First-principles data

| crystal | space group | theory | result |
|---|---|---|---|
| Ba2ErBiO6 | Fm-3m | MACE-MPA-0 (machine-learned potential) | lowest zone-center optical phonon frequency (negative if imaginary) -113.4 cm-1 |
| Mn2FeIn | P4/mmm | HSE06 | theoretical Eg 0.0 eV |